DFT results

compound	symmetry	system	method	remark	result	measured
Ag2CuIn	P3m1, trigonal	-0.75% biaxial strain in the (0001) plane	DFT (PBEsol)	doubtful: the k-mesh, or the interpolation on it, may be too coarse	near-Fermi-level density of states (DOS, window half-width ≈ 0.2 eV) 0.302 states/eV per atom	-
alpha-manganous sulfide	-	-	DFT (PBEsol)	not the ground state	near-Fermi-level density of states (DOS, window half-width ≈ 0.2 eV) 0.614 states/eV per atom; Fermi-surface average of vF 5.850 10⁵ m/s; spin polarization near EF -20.70 %; max. atomic spin moment ms 3.765 μB	ordered moment = 5 μB (α, for Mn, 4.2 K)
Zr5C3Si2	R-3m, rhombohedral	at 6 GPa	r2SCAN meta-GGA	doubtful: the average over energy may be far from the value at the Fermi level itself, and can even change the other way	near-Fermi-level density of states (DOS, window half-width ≈ 0.2 eV) 0.300 states/eV per atom	-
Ru3Co2Ga5	R-3m	-	DFT (PBEsol)	doubtful	near-Fermi-level density of states (DOS, window half-width ≈ 0.2 eV) 0.581 states/eV per atom	-
Hf2ZrCN2	I4/mmm, tetragonal	-1.6% biaxial strain in the (001) plane	revPBE	-	near-Fermi-level density of states (DOS, window half-width ≈ 0.2 eV) 0.235 states/eV per atom	-
Sr2MoCrO6	P4/mmm, tetragonal	-	DFT-LDA	not the ground state	near-Fermi-level density of states (DOS, window half-width ≈ 0.2 eV) 0.410 states/eV per atom; spin polarization near EF 38.70 %; max. atomic spin moment ms 2.036 μB	-
NaSn2As2	R-3m, rhombohedral	-0.5% biaxial strain in the (0001) plane	r²SCAN+D3(BJ)	-	near-Fermi-level density of states (DOS, window half-width ≈ 0.2 eV) 0.285 states/eV per atom	-
6R-CaSi2	R-3m	started as R-3m (form 2)	DFT (PBE)	-	near-Fermi-level density of states (DOS, window half-width ≈ 0.2 eV) 0.171 states/eV per atom	-
CsCl-type cobalt monoaluminide	-	-	revTPSS	-	near-Fermi-level density of states (DOS, window half-width ≈ 0.2 eV) 0.374 states/eV per atom	-
AgSn2	P6/mmm, hexagonal	on the lattice of AgBi2	DFT (PBEsol)	-	near-Fermi-level density of states (DOS, window half-width ≈ 0.2 eV) 0.507 states/eV per atom; Fermi-surface average of vF 8.438 10⁵ m/s	-
Be2Hf2AlSb	P-6m2, hexagonal	-1.6% biaxial strain in the (0001) plane	rVV10	-	near-Fermi-level density of states (DOS, window half-width ≈ 0.2 eV) 0.136 states/eV per atom	-
Co3NiGeSi3	Pm, monoclinic	-	revTPSS	-	near-Fermi-level density of states (DOS, window half-width ≈ 0.2 eV) 0.365 states/eV per atom	-
TaWSe4	P-6m2, hexagonal	+4.5% biaxial strain in the (0001) plane, other dimensions held	rev-vdW-DF2	-	near-Fermi-level density of states (DOS, window half-width ≈ 0.2 eV) 0.458 states/eV per atom; energy relative to the unstrained structure 52.88 meV/atom; average in-plane normal stress (+ tensile, − compressive) 8.199 GPa	-
ZrNb7	P2/m, monoclinic	-2.25% biaxial strain in the (100) plane	DFT (PBE)	-	near-Fermi-level density of states (DOS, window half-width ≈ 0.2 eV) 1.445 states/eV per atom	-
Ru2IrNi	Pmm2, orthorhombic	+0.5% uniaxial strain along [100]	DFT (PBEsol)	-	near-Fermi-level density of states (DOS, window half-width ≈ 0.2 eV) 1.180 states/eV per atom; Fermi-surface average of vF 3.125 10⁵ m/s; energy relative to the unstrained structure 0.373 meV/atom; uniaxial stress (+ tensile, − compressive) 2.075 GPa	-
AlBNP	Pm, monoclinic	-	DFT (PBE)	-	near-Fermi-level density of states (DOS, window half-width ≈ 0.2 eV) 0.108 states/eV per atom	-
LiAu6Cd	P4/mmm, tetragonal	-	optB86b-vdW	-	near-Fermi-level density of states (DOS, window half-width ≈ 0.2 eV) 0.313 states/eV per atom	-
Mn6AlBSb	P-6, hexagonal	spins ferromagnetic	WC	-	near-Fermi-level density of states (DOS, window half-width ≈ 0.2 eV) 0.990 states/eV per atom; spin polarization near EF 34.41 %; max. atomic spin moment ms 2.487 μB	-
Ag2CuSn	P-6m2, hexagonal	at 12 GPa	MS2	-	near-Fermi-level density of states (DOS, window half-width ≈ 0.2 eV) 0.310 states/eV per atom	-
HgCuAs	P4/nmm, tetragonal	at 1.5 GPa	DFT (PBE)	-	near-Fermi-level density of states (DOS, window half-width ≈ 0.2 eV) 0.339 states/eV per atom	-
ordered W0.8Mo0.2N	P-6m2, hexagonal	+3% uniaxial strain along [0001]	r²SCAN+rVV10	-	near-Fermi-level density of states (DOS, window half-width ≈ 0.2 eV) 0.550 states/eV per atom	-
W2MoN3	P-6m2, hexagonal	-	DFT (PBEsol)	-	near-Fermi-level density of states (DOS, window half-width ≈ 0.2 eV) 0.543 states/eV per atom	-
CuNi2O3	I4/mmm, tetragonal	-	LDA+U	-	near-Fermi-level density of states (DOS, window half-width ≈ 0.2 eV) 0.381 states/eV per atom; spin polarization near EF 48.88 %; max. atomic spin moment ms 1.744 μB	-
A15 Zr3Au	Pm-3n	-	DFT-LDA	-	near-Fermi-level density of states (DOS, window half-width ≈ 0.2 eV) 1.039 states/eV per atom	-
TiSnTaS6	-	two-dimensional structure, +1.2% biaxial strain in its plane	r2SCAN meta-GGA	-	near-Fermi-level density of states (DOS, window half-width ≈ 0.2 eV) 0.200 states/eV per atom; energy relative to the unstrained structure 2.781 meV/atom; average in-plane stress (tensile positive) 1.056 N/m	-
ordered PbGe0.5Si2.5	Cm, monoclinic	-1% uniaxial strain along [010]	DFT (PBEsol)	-	near-Fermi-level density of states (DOS, window half-width ≈ 0.2 eV) 0.096 states/eV per atom; energy relative to the unstrained structure 0.685 meV/atom; uniaxial stress (+ tensile, − compressive) -0.908 GPa	-
PbFe2HfO6	R32, rhombohedral	-	RPBE	-	near-Fermi-level density of states (DOS, window half-width ≈ 0.2 eV) 0.469 states/eV per atom; spin polarization near EF -73.18 %; max. atomic spin moment ms 2.658 μB	-
YbSi	Cmcm, orthorhombic	-0.8% uniaxial strain along [100]	WC	doubtful: the average over energy may be far from the value at the Fermi level itself, and can even change the other way	near-Fermi-level density of states (DOS, window half-width ≈ 0.2 eV) 2.840 states/eV per atom	-
Si5C3	R3m, rhombohedral	at 2 GPa	GFN1-xTB (tight binding)	doubtful: it relaxed to a cell whose proportions differ from the given one's by over 8%	near-Fermi-level density of states (DOS, window half-width ≈ 0.2 eV) 0.308 states/eV per atom	-
Pt3Se4S2	R3, rhombohedral	+2% biaxial strain in the (0001) plane	PBE+D3(BJ)	doubtful	near-Fermi-level density of states (DOS, window half-width ≈ 0.2 eV) 0.182 states/eV per atom	-
Ru2CSi	P21, monoclinic	-	DFT (PBE)	-	near-Fermi-level density of states (DOS, window half-width ≈ 0.2 eV) 0.330 states/eV per atom	-
Au2PbP2	Cmcm, orthorhombic	-0.75% biaxial strain in the (010) plane	r2SCAN meta-GGA	-	near-Fermi-level density of states (DOS, window half-width ≈ 0.2 eV) 0.321 states/eV per atom	-